{"formula": "the gas-phase abstraction Ru(CH2CHCH2)2(cod) + H → Ru(cyclo[CH2CH2CHCHCH2CHCHCH])(CH2CHCH2)2 + H2", "case": "cod: 1,5-cyclooctadiene", "xc": "transition-state theory with Eckart tunneling on PW6B95-D3(BJ)//ωB97X-D3(BJ)", "remark": "not checked against measurements", "log₁₀ of the second-order rate constant (cm³ molecule⁻¹ s⁻¹) in the infinite-pressure limit at 100 °C": -11.4, "log₁₀ of the second-order rate constant (cm³ molecule⁻¹ s⁻¹) in the infinite-pressure limit at 200 °C": -11.2, "log₁₀ of the second-order rate constant (cm³ molecule⁻¹ s⁻¹) in the infinite-pressure limit at 300 °C": -11.0, "log₁₀ of the second-order rate constant (cm³ molecule⁻¹ s⁻¹) in the infinite-pressure limit at 400 °C": -10.9}